Simulation summary

Within r²SCAN, a selenium dopant on a nitrogen site (SeN) in TaNbCN (P3m1) (doped with 11.1% selenium) is found to have a density of electronic states g(E) within roughly 0.4 eV on either side of the Fermi level of 0.463 states/eV per atom.
NaAsF6 (Fm-3m) was studied in PBEsol, where its lattice parameter along the a axis equals 8.109 Å, its crystal density equals 2.640 g/cm³, its ⟨dNN⟩ equals 1.827 Å and its minimum nearest-neighbour distance equals 1.760 Å.
Within PBEsol, a slab model of the (11-20) surface of ThCd2 (approximately 8 Å thick, with Zr on the outermost Th sites) is found to have an electron work function of 4.29 eV.
a SbAs(11-20) slab (R3m) (10.1 Å thick film) was studied in LDA, where its surface energy γ equals 0.59 J m⁻².
MoNi (P4/nmm) was studied in PBE, where its density of electronic states g(E) within roughly 0.2 eV on either side of the Fermi level equals 1.256 states/eV per atom and its mean Fermi velocity ⟨vF⟩ equals 2.136 10⁵ m/s.
AgSe (C2/c) was studied in LDA, where its lattice parameter along the a axis equals 6.435 Å, its b-axis length equals 4.057 Å, its lattice parameter c equals 6.431 Å, its crystal density equals 7.797 g/cm³, its ⟨dNN⟩ equals 2.530 Å and its angle β between the conventional lattice vectors a and c equals 108.5 °.
a Ni2O3(0001) slab (R-3c) (6.6 Å thick film) was studied in HSE06, where its net magnetic moment μ equals 0.40 Bohr magnetons per atom.
Sn4S7Se (R3m) was studied in HSE06, where its calculated maximum bandgap in the neighbourhood of the Fermi energy equals 1.763 eV and its calculated HOMO-LUMO energy gap ΔEHL equals 1.763 eV.